Simulation summary

1. hexagonal Mg2SrN2 (P63/mmc): DFT-HSE06 magnetic moment per atom 0.00 μ_B/atom
2. monoclinic InCdKSe3 (Cc): r2SCAN+rVV10 magnetic moment per atom 0.00 μ_B/atom
3. Sb2Te3 (Pnma), no spin: r2SCAN+rVV10 ρ 6.02 g/cc, E_coh per atom 2.73 eV atom⁻¹ [lab value: Sb2Te3 (R-3m): density 6.29 g/cm³ (solid at its melting point), cohesive energy 2.53 eV per atom (heats of formation)]
4. tetragonal RuLa3N4F (I4/mcm): r2SCAN+rVV10, with independent particles k_film(248 nm) 1.47, thin-film refractive index (n) at λ = 248 nm 2.47